Computed values

Within transition-state theory on r2SCAN+rVV10, the reaction O-SiHCl2* + H2O → O-SiHCl(OH)* + HCl (co-reactant's ligand exchange; following O-H* + SiHCl3 → O-SiHCl2* + HCl; the grafted Si is bonded to one O of the surface) on OH-terminated amorphous SiO₂ (4.1 OH/nm²) (1.45 nm² surface cell) (remark: this method missed its lab check on barriers; one patch of a glass that a learned potential made) is found to have a log10 of the rate of crossing the barrier in s⁻¹ (from the gas at 1 Torr, per free site, 100 °C) of 0.4, a log10 of the rate of crossing the barrier in s⁻¹ (from the gas at 1 Torr, per free site, 200 °C) of 0.6, a log10 of the rate of crossing the barrier in s⁻¹ (from the gas at 1 Torr, per free site, 300 °C) of 0.7, a log10 of the rate of crossing the barrier in s⁻¹ (from the gas at 1 Torr, per free site, 400 °C) of 0.7, a log10 of the rate constant of crossing the barrier in s⁻¹ (from the adsorbed state, 100 °C) of 3.9 and a log10 of the rate constant of crossing the barrier in s⁻¹ (from the adsorbed state, 200 °C) of 5.4.

The etch step (*Si)3Si• + NF3(g) → (*Si)3SiF + NF2(g) (the dangling bond taking F from NF3) on Si(111), with one H on each top Si atom (1.15 nm² cell) was studied in transition-state theory on HSE06-D3(BJ)//r2SCAN+rVV10 with a ωB97M-V cluster correction (remark: r2SCAN+rVV10 missed its lab check on barriers; semilocal DFT tends to lower or remove radicals' barriers), where its log10 of the rate of crossing the barrier in s⁻¹ (from the gas at 1 Torr, per free site, 25 °C) equals -1.7, its log10 of the rate of crossing the barrier in s⁻¹ (from the gas at 1 Torr, per free site, 250 °C) equals 0.4, its log10 of the rate of crossing the barrier in s⁻¹ (from the gas at 1 Torr, per free site, 600 °C) equals 1.7 and its log10 of the rate constant of crossing the barrier in s⁻¹ (from the adsorbed state, 25 °C) equals 7.2.

Within transition-state theory on HSE06-D3(BJ)//r2SCAN+rVV10, the etch step *TiF + HF(g) → *TiF-F + H (on 1 OH) (HF splitting its H-F bond; once the site has reacted with 1 HF) on bare TiO₂ anatase (001) (1.28 nm² surface cell) (remark: not checked against measurements; a barrierless path may exist; a lower path may exist) is found to have a log10 of the rate of crossing the barrier in s⁻¹ (from the gas at 1 Torr, per free site, 25 °C) of -3.2, a log10 of the rate of crossing the barrier in s⁻¹ (from the gas at 1 Torr, per free site, 250 °C) of -0.5, a log10 of the rate of crossing the barrier in s⁻¹ (from the gas at 1 Torr, per free site, 600 °C) of 1.1, a log10 of the rate constant of crossing the barrier in s⁻¹ (from the adsorbed state, 25 °C) of -2.9, a log10 of the rate constant of crossing the barrier in s⁻¹ (from the adsorbed state, 250 °C) of 4.1 and a log10 of the rate constant of crossing the barrier in s⁻¹ (from the adsorbed state, 600 °C) of 7.9.

Within transition-state theory on r2SCAN+rVV10, the etch step (*N)2(*NH)SiF + H2O(g) → (*N)2SiF(OH)···*NH2 (H2O adding across the Si-N back bond (to *NH)) on β-Si3N4(0001) with 6.0 F and 6.0 NH per nm² (1.50 nm² cell) (remark: this method missed its lab check on barriers) is found to have a log10 of the rate of crossing the barrier in s⁻¹ (from the gas at 1 Torr, per free site, 25 °C) of -17.8, a log10 of the rate of crossing the barrier in s⁻¹ (from the gas at 1 Torr, per free site, 250 °C) of -9.4, a log10 of the rate of crossing the barrier in s⁻¹ (from the gas at 1 Torr, per free site, 600 °C) of -4.9, a log10 of the rate constant of crossing the barrier in s⁻¹ (from the adsorbed state, 25 °C) of -15.1, a log10 of the rate constant of crossing the barrier in s⁻¹ (from the adsorbed state, 250 °C) of -4.0 and a log10 of the rate constant of crossing the barrier in s⁻¹ (from the adsorbed state, 600 °C) of 1.9.

Within transition-state theory on HSE06-D3(BJ)//r2SCAN+rVV10, the reaction O-InMe(dmp)* + H2O → O-In(OH)(dmp)* + CH4 (co-reactant's ligand exchange; following O-H* + InMe2(dmp) → O-InMe(dmp)* + CH4; the grafted In is bonded to two O of the surface; dmp = 3-dimethylaminopropyl) on amorphous InGaZnO4 with 6.9 OH per nm² (1.16 nm² cell) (remark: r2SCAN+rVV10 missed its lab check on barriers; one patch of a glass that a learned potential made; the barrier may be largely the molecule's release from another site) is found to have a log10 of the rate of crossing the barrier in s⁻¹ (from the gas at 1 Torr, per free site, 100 °C) of -7.0, a log10 of the rate of crossing the barrier in s⁻¹ (from the gas at 1 Torr, per free site, 200 °C) of -5.0, a log10 of the rate of crossing the barrier in s⁻¹ (from the gas at 1 Torr, per free site, 300 °C) of -3.7, a log10 of the rate of crossing the barrier in s⁻¹ (from the gas at 1 Torr, per free site, 400 °C) of -2.7, a log10 of the rate constant of crossing the barrier in s⁻¹ (from the adsorbed state, 100 °C) of -5.3 and a log10 of the rate constant of crossing the barrier in s⁻¹ (from the adsorbed state, 200 °C) of -1.3.

The etch step *HfCl + HCl(g) → *HfCl-Cl + H (on 1 O) (HCl splitting its H-Cl bond; once the site has reacted with 1 HCl) on unmodified (001) face of monoclinic-phase HfO₂ (1.06 nm² surface cell) was studied in transition-state theory on r2SCAN+rVV10 (remark: not checked against measurements; the surface is metastable, as it has a lower form), where its log10 of the rate of crossing the barrier in s⁻¹ (from the gas at 1 Torr, per free site, 250 °C) equals 4.8 and its log10 of the rate of crossing the barrier in s⁻¹ (from the gas at 1 Torr, per free site, 600 °C) equals 3.9.

The etch step (*Ge)3GeH + HF(g) → (*Ge)2GeHF + *GeH (HF breaking the Ge-Ge back bond) on Ge(111), with one H on each top Ge atom (1.25 nm² cell) was studied in transition-state theory on HSE06-D3(BJ)//r2SCAN+rVV10 with a ωB97M-V cluster correction (remark: r2SCAN+rVV10 missed its lab check on barriers), where its log10 of the rate of crossing the barrier in s⁻¹ (from the gas at 1 Torr, per free site, 25 °C) equals -29.8, its log10 of the rate of crossing the barrier in s⁻¹ (from the gas at 1 Torr, per free site, 250 °C) equals -15.6, its log10 of the rate of crossing the barrier in s⁻¹ (from the gas at 1 Torr, per free site, 600 °C) equals -8.0 and its log10 of the rate constant of crossing the barrier in s⁻¹ (from the adsorbed state, 25 °C) equals -22.9.

The reaction CH3(g) + H* → CH4(g) (abstraction by a radical) at a surface C atom at a step's edge on stepped H-terminated 4H-SiC(0001) surface with bilayer-high steps (2.62 nm² surface cell) was studied in transition-state theory on RPBE//r2SCAN+rVV10 (remark: r2SCAN+rVV10 missed its lab check on barriers), where its log10 of the rate of crossing the barrier in s⁻¹ (from the gas at 1 Torr, per free site, 1100 °C) equals 1.6, its log10 of the rate of crossing the barrier in s⁻¹ (from the gas at 1 Torr, per free site, 1350 °C) equals 2.1 and its log10 of the rate of crossing the barrier in s⁻¹ (from the gas at 1 Torr, per free site, 1600 °C) equals 2.4.

The reaction H(g) + Cl* → HCl(g) (abstraction by a radical) at a surface Si atom on Cl-passivated Si(001)-(2×1) with one Ge atom immediately below the reaction site (2.36 nm² surface cell) was studied in transition-state theory on RPBE//r2SCAN+rVV10 (remark: r2SCAN+rVV10 missed its lab check on barriers), where its log10 of the rate of crossing the barrier in s⁻¹ (from the gas at 1 Torr, per free site, 400 °C) equals 3.9, its log10 of the rate of crossing the barrier in s⁻¹ (from the gas at 1 Torr, per free site, 600 °C) equals 4.4, its log10 of the rate of crossing the barrier in s⁻¹ (from the gas at 1 Torr, per free site, 800 °C) equals 4.7 and its log10 of the rate of crossing the barrier in s⁻¹ (from the gas at 1 Torr, per free site, 1000 °C) equals 4.9.

The reaction PH3(g) → PH2* + H* (dissociative adsorption) at the two atoms of one dimer (bare Si and bare Si) on clean Si(001)-2×1, with one Sn atom just under the site (2.36 nm² cell) was studied in transition-state theory on RPBE//r2SCAN+rVV10 (remark: r2SCAN+rVV10 missed its lab check on barriers), where its log10 of the rate of crossing the barrier in s⁻¹ (from the gas at 1 Torr, per free site, 400 °C) equals 2.0, its log10 of the rate of crossing the barrier in s⁻¹ (from the gas at 1 Torr, per free site, 600 °C) equals 2.1, its log10 of the rate of crossing the barrier in s⁻¹ (from the gas at 1 Torr, per free site, 800 °C) equals 2.2 and its log10 of the rate of crossing the barrier in s⁻¹ (from the gas at 1 Torr, per free site, 1000 °C) equals 2.3.

The ligand transfer F* + HCl → Cl* + HF, which hands Cl to the added Zr atom (originally bonded to 6 F) on β-ZrF₄(100) with one extra ZrF₄ unit (1.54 nm² surface cell) was studied in transition-state theory on ωB97M-V//r2SCAN+rVV10 (remark: r2SCAN+rVV10 missed its lab check on barriers; the products lie above the transition state; the saddle may be that of another motion), where its log10 of the rate of crossing the barrier in s⁻¹ (from the gas at 1 Torr, per free site, 150 °C) equals 3.8, its log10 of the rate of crossing the barrier in s⁻¹ (from the gas at 1 Torr, per free site, 250 °C) equals 3.4, its log10 of the rate of crossing the barrier in s⁻¹ (from the gas at 1 Torr, per free site, 350 °C) equals 3.1, its log10 of the rate constant of crossing the barrier in s⁻¹ (from the adsorbed state, 150 °C) equals 9.4, its log10 of the rate constant of crossing the barrier in s⁻¹ (from the adsorbed state, 250 °C) equals 10.0 and its log10 of the rate constant of crossing the barrier in s⁻¹ (from the adsorbed state, 350 °C) equals 10.4.

Within transition-state theory on r2SCAN+rVV10, the etch step SOCl2(g) → Cl (on 3 Mo) + SOCl (near the surface, with no covalent bond to it) (SOCl2 breaking its S-Cl bond) on monolayer MoS2, with one top S in 16 missing (1.40 nm² surface cell) (remark: not checked against measurements; the path was followed in a higher electronic state) is found to have a log10 of the rate of crossing the barrier in s⁻¹ (from the gas at 1 Torr, per free site, 25 °C) of 3.1, a log10 of the rate of crossing the barrier in s⁻¹ (from the gas at 1 Torr, per free site, 250 °C) of 2.2, a log10 of the rate of crossing the barrier in s⁻¹ (from the gas at 1 Torr, per free site, 600 °C) of 2.0, a log10 of the rate constant of crossing the barrier in s⁻¹ (from the adsorbed state, 25 °C) of 8.4, a log10 of the rate constant of crossing the barrier in s⁻¹ (from the adsorbed state, 250 °C) of 10.0 and a log10 of the rate constant of crossing the barrier in s⁻¹ (from the adsorbed state, 600 °C) of 10.9.